crystal & symmetry & system & functional & result \\
\hline
SrZrSO6 & P312 & sheared by +2.4% between the [11-20] and [0001] axes & PBEsol & elastic strain energy 0.896 meV per atom; shearing stress (τ) 0.909 GPa \\
MgNi3S4 & P-43m & sheared by +4.5% between the [001] and [110] axes & PET-OMat-S (machine-learned potential) & elastic strain energy 1.406 meV per atom; shearing stress (τ) 0.610 GPa \\
GaAl4N5 & I4/m & +1.5% uniaxial strain along [001] & PBEsol & elastic strain energy 1.813 meV per atom; σ (uniaxial, tension positive) 4.545 GPa \\
Mg5S4Te & I-4m2 & (001) in-plane biaxial strain of -1% & SG4 & elastic strain energy 0.575 meV per atom; mean in-plane stress σ∥ (positive = tensile) -0.384 GPa \\
BeCd2Te3 & P3m1 & (0001) in-plane biaxial strain of +2.4% & PBEsol+D3(BJ) & elastic strain energy 7.668 meV per atom; mean in-plane stress σ∥ (positive = tensile) 1.819 GPa \\
trirutile-type magnesium tantalate & - & (001) in-plane biaxial strain of +1.5% & r2SCAN & elastic strain energy 5.595 meV per atom; mean in-plane stress σ∥ (positive = tensile) 5.145 GPa \\
Ca4AsSbO & I4mm & +1.6% biaxial strain in the (100) plane & PBEsol & elastic strain energy 3.967 meV per atom; mean in-plane stress σ∥ (positive = tensile) 1.703 GPa \\
TiCu2Al & Fm-3m & +2% biaxial strain in the (110) plane, other dimensions held & EAM (force field) & elastic strain energy 5.089 meV per atom; mean in-plane stress σ∥ (positive = tensile) 2.749 GPa \\
Cs2AgTaSe4 & Fddd & +2% uniaxial strain along [010] & optPBE-vdW & elastic strain energy 0.649 meV per atom; σ (uniaxial, tension positive) 0.305 GPa \\
AgCuAl2O4 & P-6m2 & -2.4% biaxial strain in the (0001) plane & r2SCAN+rVV10 & elastic strain energy 15.54 meV per atom; mean in-plane stress σ∥ (positive = tensile) -10.53 GPa \\
rutile SnO2 & P42/mnm & +3.6% uniaxial strain along [001], other dimensions held & rigid-ion Morse (force field) & elastic strain energy 19.04 meV per atom; σ (uniaxial, tension positive) 13.66 GPa \\
Cd4SnSe5 & I4/mmm & [110] axis strained uniaxially by -1% & PET-MAD-S 1.6 (machine-learned potential) & elastic strain energy 0.735 meV per atom; σ (uniaxial, tension positive) -0.975 GPa \\
AgCuHgGeSe4 & I-4 & (100) in-plane biaxial strain of +0.5% & N12 & elastic strain energy 0.148 meV per atom; mean in-plane stress σ∥ (positive = tensile) 0.271 GPa \\
HP3-silicon disulfide & - & (001) in-plane biaxial strain of +1.6% & LDA & elastic strain energy 0.617 meV per atom; mean in-plane stress σ∥ (positive = tensile) 0.295 GPa \\
Ba4Hf3O10 & I4/mmm & sheared by +1.5% between the [100] and [001] axes & PBEsol & elastic strain energy 0.661 meV per atom; shearing stress (τ) 0.929 GPa \\
Cs2Ga2As2O & C2/m & sheared by +6.75% between the [100] and [010] axes & SevenNet-l3i5 (machine-learned potential) & elastic strain energy 4.979 meV per atom; shearing stress (τ) 0.832 GPa \\